With r2SCAN, we obtain for tetragonal Ir2 La1 Ta2 [#139] a lattice constant a of 4.461 Å and a lattice constant c of 10.68 Å.
Calculations on hexagonal La1 Mg2 [#194] with r2SCAN yield a lattice constant a of 6.230 Å and a lattice constant c of 10.13 Å.
With r2SCAN, we obtain for La5RuSe4 [I4/m] a lattice constant a of 9.595 Å, a lattice constant c of 6.247 Å, a ρ_calc of 6.419 g/cm3, an average nearest-neighbour interatomic distance of 2.906 Å and a minimum interatomic distance of 2.775 Å.
Calculations on tetragonal Al4 Ni1 Pt3 Sr2 [#115] with r2SCAN yield a lattice constant a of 4.360 Å and a lattice constant c of 10.16 Å.
With r2SCAN, we obtain for a substitutional Sb impurity at the Si site (Sb_Si) in γ-pentaniobium trisilicide (site fraction 1/12) a lattice constant a of 7.581 Å, a lattice constant c of 5.283 Å, a ⟨d⟩ from the doped site to its 11 NNs of 2.891 Å and a ΔV_atom/V_atom of 1.686 %.
With r2SCAN, we obtain for a substitutional Zr impurity at the Sc site (Zr_Sc) (14-fold site) in orthorhombic Ge3 Sc5 [#69] (site fraction 1/20) a lattice constant a of 10.21 Å, a cell parameter along the b axis of 10.20 Å, a lattice constant c of 12.43 Å, a ⟨d⟩ from the doped site to its 14 NNs of 3.091 Å and a ΔV_atom/V_atom of 0.011 %.
With r2SCAN, we obtain for a substitutional Se impurity at the P site (Se_P) (next to 4 B) in tetragonal B3 In1 P4 [#115] (6.25% Se doping) a lattice constant a of 3.396 Å, a lattice constant c of 10.17 Å, a ⟨d⟩ from the doped site to its 4 NNs of 2.185 Å and a ΔV_atom/V_atom of 1.259 %.
Calculations on Br substituting for I in SrHI [P4/nmm] (25% Br) with HSE06+D3 yield a lattice constant a of 4.228 Å, a lattice constant c of 8.687 Å, a ⟨d⟩ from the doped site to its 8 NNs of 3.262 Å and a ΔV_atom/V_atom of -3.817 %.